α-cristobalite SiO₂(101) slab with single (Q3) silanols at a coverage of 4.9 nm⁻², surface O atom (bonded to H and Si, and to Ge of the adsorbate; donating an H bond to O; 0.3 Å below the adsorbate-free surface's top heavy atom) beside intact adsorbed GeH2, coverage 0.61 per nm² / r2SCAN+rVV10 (remark: at best metastable, as a reacted form is lower) / d(O–H) 0.97 Å / d(O–Si) 1.67 Å / surface–adsorbate O–Ge bond length 2.15 Å / H-to-acceptor separation in the H bond donated to oxygen 2.22 Å
hydroxyl-covered (0001) face of alpha-Al₂O₃ bearing 15.3 bridged OH groups per square nanometre, O atom (in F4HMoO; bonded to H and Mo; accepting 2 H bonds from O) of the adsorbed product of the step O-MoF5* + H2O → O-MoF4(OH)* + HF (earlier: MoF6 binds at O-H and loses F as HF), coverage 0.73 per nm² / r2SCAN+rVV10 (remark: the product may have lower forms) / d(O–H) 0.97 Å / d(O–Mo) 1.93 Å / shortest H···acceptor distance among hydrogen bonds accepted from O 1.93 Å / Δz above the uppermost heavy atom of the adsorbate-free surface 2.4 Å
amorphous InGaZnO₄ with 6.9 OH groups/nm², surface O atom (bonded to H and 2 Zn, and to Mg of the adsorbate; 0.3 Å below the adsorbate-free surface's top heavy atom; one of 2 alike) beside intact adsorbed MgCp2, coverage 0.86 per nm² / r2SCAN+rVV10 (remark: one small patch, and a learned potential made the glass; the surface is metastable, as it has a lower form; partly dissociated, with a bond stretched by over 18%; a bond of the surface opens) / d(O–H) 0.96 Å / d_min(O–Zn) 1.99 Å / longest O–Zn bond 2.24 Å / surface–adsorbate O–Mg bond length 2.00 Å
uncovered (100) face of Si₀.₅Ge₀.₅, reconstructed into asymmetric dimers with primitive (2×2) periodicity, O atom (bonded to H and C) of intact adsorbed acetic acid, coverage 0.82 per nm² / r2SCAN+rVV10 (remark: one random arrangement of the alloy) / d(O–H) 1.03 Å / d(O–C) 1.29 Å / Δz above the uppermost heavy atom of the adsorbate-free surface 2.5 Å
clean Co(0001), O atom (bonded to H and C) of intact adsorbed acetic acid, coverage 1.19 per nm² / r2SCAN+rVV10 / d(O–H) 1.00 Å / d(O–C) 1.30 Å / Δz above the uppermost heavy atom of the adsorbate-free surface 3.1 Å
hydroxylated (1̄11) surface of monoclinic HfO₂ with 2.3 terminal and 2.3 bridging OH groups per nm², O atom (bonded to H and P; donating an H bond to O; O-P 1.56 Å) of intact adsorbed BuPO3H2, coverage 0.76 per nm² / r2SCAN+rVV10 (remark: at best metastable, as a reacted form is lower) / d(O–H) 1.01 Å / H-to-acceptor separation in the H bond donated to oxygen 1.63 Å / Δz above the uppermost heavy atom of the adsorbate-free surface 1.6 Å
H-covered Ru(0001) (θ = 1 ML, fcc sites), O atom (in H2O2; bonded to H and O; donating an H bond to O) of reacted O3 (split into H2O2 (with H2 from the slab, on Ru) and O (on Ru)), coverage 0.99 per nm² / r2SCAN+rVV10 (remark: other products may be lower) / d(O–H) 0.99 Å / bond distance R(O–O) 1.45 Å / H-to-acceptor separation in the H bond donated to oxygen 1.70 Å / Δz above the uppermost heavy atom of the adsorbate-free surface 3.3 Å
bare Ge(100) in the p(2×2) buckled-dimer reconstruction, O atom (bonded to H and C) of intact adsorbed acetic acid, coverage 0.78 per nm² / r2SCAN+rVV10 / d(O–H) 1.01 Å / d(O–C) 1.30 Å / Δz above the uppermost heavy atom of the adsorbate-free surface 2.6 Å